PBE+D3(BJ) run on gallium antimonide-I, substitutional Te impurity at the Sb site (Te_Sb), 1 out of 16 (remark: doubtful: it includes the strain energy of another functional's geometry) finished: substitutional energy = 0.33 eV
LAK run on trigonal Al2Ge2La [P-3m1, trigonal], substitutional In impurity at the Ge site (In_Ge), 1 out of 12 (remark: doubtful: it includes the strain energy of another functional's geometry) finished: substitutional energy = 0.83 eV
optB88-vdW run on trigonal ordered TaWSe3.5Te0.5 [P3m1, trigonal], substitutional I impurity at the Se site (I_Se) (site 5 of 7), 1 out of 21 (remark: doubtful: it includes the strain energy of another functional's geometry) finished: substitutional energy = 1.24 eV
PET-OMat-S (machine-learned potential) run on NiRuCuAl [F-43m], Ga substituting for Ni, 1 in 8 finished: substitutional energy = -0.67 eV